According to r2SCAN+rVV10, the reaction O-H* + Mo(PhEt)2 → O-Mo(PhEt)(PhEt·H)* (Mo(PhEt)2 = bis(ethylbenzene)molybdenum) on amorphous MoO3 slab with a surface OH density of 4.1 per nm², modeling the native oxide on molybdenum (surface cell area 1.46 nm²) (remark: one patch of a glass that a learned potential made; other bonds change too) has a H–C separation at the saddle point for the bond that forms of 1.44 angstrom, a Mo–O separation at the saddle point for the bond that forms of 2.08 angstrom, an O–H separation at the saddle point for the bond that breaks of 1.33 angstrom and a TS imaginary frequency (lower bound) of 1350 1/cm.
According to transition-state theory on ωB97M-V//r2SCAN+rVV10, HfCl4 adsorbed on a full inhibitor layer of benzoic acid (bound by PhCOOH + OH* → C7H5O2* + H2O; 3.4 per nm²), less one molecule per cell, on a-SiO2 with an OH site density of 4.1 sites/nm² (surface cell area 1.45 nm²) (remark: not checked against measurements; one patch of a glass that a learned potential made; the slab has a lower form; with estimated vibrations) has an Arrhenius E_des for intact molecular desorption at 250 °C of 1.66 eV, a log10 of the molecular desorption rate constant in s⁻¹ at 150 °C of -1.5, a log10 of the molecular desorption rate constant in s⁻¹ at 250 °C of 2.3 and a log10 of the molecular desorption rate constant in s⁻¹ at 350 °C of 4.8.
At the optB88-vdW//r2SCAN+rVV10 level, the reaction C4H9S* → C4H8 + S* + H* at a full inhibitor layer of butanethiol (bound by BuSH + OH* → C4H9S* + H2O; 3.8 per nm²) on hydroxylated monoclinic HfO2(-111), with 2.3 terminal OH and 2.3 bridging OH per nm² (1.31 nm² cell) (remark: r2SCAN+rVV10 missed its lab check on layers' densities and losses) shows an activation energy Ea of 2.61 eV, a ΔE_rxn (adsorbed products) of 1.82 eV, a reaction energy with products at infinite separation of 2.60 eV and a byproduct desorption energy, E_des of 0.78 eV.
According to transition-state theory on optB88-vdW//r2SCAN+rVV10, the reaction HfCp(OMe)3 → Hf(C5H5)(OMe)2* + OMe* (HfCp(OMe)3 = (cyclopentadienyl)trimethoxohafnium) at a full inhibitor layer of aniline (bound by aniline → C6H6N* + ½ H2; 2.7 per nm²) on W(110) (clean surface) (at a gas pressure of 10 Pa, in a 1.48 nm² simulation cell) (remark: not checked against measurements; from a constrained structure, not a true saddle; with estimated vibrations) has a lg(k/s⁻¹) for the reaction starting from the adsorbed state, 250 °C of -21.3.
At the transition-state theory on HSE06-D3(BJ)//r2SCAN+rVV10 level, the reaction RuH(dmpd)* + H2 → RuH2* + Hdmpd on Si(100)-(2×1), with one H on each dimer atom, carrying the product of Si-H* + Ru(dmpd)2 → Si-Ru(dmpd)* + Hdmpd (with further changes of bonds) (at a gas pressure of 10 Pa, in a 1.18 nm² simulation cell) (remark: not checked against measurements; other bonds change too; the precursor's own reaction is doubtful) shows an Arrhenius activation energy for desorption of the gaseous product at 250 °C of 1.58 eV and a log10 k in s⁻¹ for the product desorption step at 250 °C of 4.5.
At the transition-state theory on rev-vdW-DF2//r2SCAN+rVV10 level, the reaction Ru(tmm)(CO)3 → Ru(tmm)(CO)2* + CO* (Ru(tmm)(CO)3 = tricarbonyl(trimethylenemethane)ruthenium) at a full inhibitor layer of 1,3-dimethylimidazol-2-ylidene (bound by IMe → C5H7N2* + ½ H2; 3.4 per nm²), less one molecule per cell, on bare TiN(100) surface (at a gas pressure of 10 Pa, in a 1.78 nm² simulation cell) (remark: not checked against measurements; a higher saddle may lie on the way; an unconfirmed saddle; its electronic state is in doubt; the product can fall back, so it assumes a further step that takes 1 s; with estimated vibrations) shows a log10 of the net rate per site in s⁻¹ at 150 °C, ignoring competing reactions of -13.6, a log10 of the net rate per site in s⁻¹ at 250 °C, ignoring competing reactions of -13.3 and a log10 of the net rate per site in s⁻¹ at 350 °C, ignoring competing reactions of -13.3.
At the transition-state theory on HSE06-D3(BJ)//r2SCAN+rVV10 level, tricarbonyl(trimethylenemethane)ruthenium adsorbed on β-Si3N4(0001) slab with surface densities of 6.0 nm⁻² for Cl and 6.0 nm⁻² for NH (at a gas pressure of 10 Pa, in a 1.50 nm² simulation cell) (remark: not checked against measurements) shows a log10 of the equilibrium fractional coverage by the intact molecule at 250 °C, ignoring reactions of -9.6.
According to optB88-vdW//r2SCAN+rVV10, the reaction CCTBA → Co2(CO)5(C6H10)* + CO* (CCTBA = dicobalt hexacarbonyl tert-butylacetylene) on Co(0001) (clean surface) (surface cell area 1.47 nm²) (remark: not checked against measurements) has a ΔEr for forming the adsorbed products from the non-interacting reactants of -3.91 eV.
At the RPBE//r2SCAN+rVV10 level, the reaction HfCp(NMe2)3 → C11H22HfN3* + H* (by C-H scission, on the surface's metal atoms; HfCp(NMe2)3 = (cyclopentadienyl)tris(dimethylamido)hafnium) on clean c-TaN(100), distorted (surface cell area 1.54 nm²) (remark: not checked against measurements; a structure isn't fully relaxed; its electronic state is in doubt; the ideal slab's distortion is peculiar to this cell) shows a ΔEr for forming the adsorbed products from the non-interacting reactants of -0.03 eV.
At the r2SCAN+rVV10 level, the reaction Ru(acac)2(CO)2 → Ru(acac)(CO)2* + acac* (Ru(acac)2(CO)2 = bis(acetylacetonato)dicarbonylruthenium) at a full inhibitor layer of acetic acid (bound by AcOH → C2H3O2* + ½ H2; 7.6 per nm²) on bare Ru(0001) (1.57 nm² cell) (remark: not checked against measurements; a surface atom is drawn up, over an unknown barrier; from a constrained structure, not a true saddle) shows a transition-state energy referenced to the reactants at infinite separation of 6.84 eV, an activation barrier from the adsorbed state of 7.39 eV and an increase in TS energy caused by the inhibitor, relative to the uninhibited surface, each at its best site of 10.34 eV.
At the r2SCAN+rVV10 level, the reaction Hf(NMe2)4 → HfC6H18N3* + C2H6N* (Hf(NMe2)4 = tetrakis(dimethylamido)hafnium) at a full inhibitor layer of (dimethylamino)trimethylsilane (bound by SiMe3(NMe2) → SiC3H9* + C2H6N*; 1.1 per nm²) on (110)-oriented Mo with a (2×1) superstructure of O in threefold hollows (one O per two surface Mo atoms) (surface cell area 1.82 nm²) (remark: the inhibitors move aside, over an unknown barrier) shows a dTS(Hf–N), reacting atoms of 2.86 angstrom, a dTS(N–Mo), reacting atoms of 2.14 angstrom and a dTS(Hf–O), reacting atoms of 2.44 angstrom.
According to optB88-vdW//r2SCAN+rVV10, the reaction O-H* + MoF6 → O-MoF5* + HF on Si0.5Ge0.5(100) with Si-OH and Ge-H on every dimer, zigzagging between the two sides of the row (surface cell area 1.22 nm²) (remark: r2SCAN+rVV10 missed its lab check on barriers; one random arrangement of the alloy) has a transition-state energy referenced to the reactants at infinite separation of -0.48 eV.